First-principles data

Within r²SCAN ΔSCF on r²SCAN+rVV10 geometries, a C atom (bonded to H, O and 2 C) of intact adsorbed iPrOH on dried amorphous SiO2, with strained, exposed Si and 1.4 free OH per nm² (coverage 0.69 per nm²) (remark: its lab check passed, but had no case like this; one small patch, and a learned potential made the glass; the surface is metastable, as it has a lower form; at best metastable, as a reacted form is lower) is found to have a core-level C 1s binding energy (from the vacuum level of the adsorbate-free surface, calibrated to one measured line) of 293.63 eV.
Within r²SCAN ΔSCF on r²SCAN+rVV10 geometries, a C atom (bonded to 3 H and In; one of 3 alike) of intact adsorbed InMe3 on Ru(0001) slab with an ordered (2×2) overlayer of O adatoms in threefold hcp positions (¼ monolayer) (areal coverage of 0.99 per square nanometer) (remark: its lab check passed, but had no case like this; at best metastable, as a reacted form is lower) is found to have a core-level C 1s binding energy (from the Fermi level, calibrated to one measured line) of 282.54 eV.